Calculations on Mg substituting for Ru at the Σ3 (112)[1-10] symmetric tilt grain boundary in CsCl-type RuAl (1.15 solute atoms/nm²) with RPBE (remark: not checked against measurements) yield a segregation energy from the same sort of site in bulk RuAl (negative if bound) at the most stable site of -0.43 eV.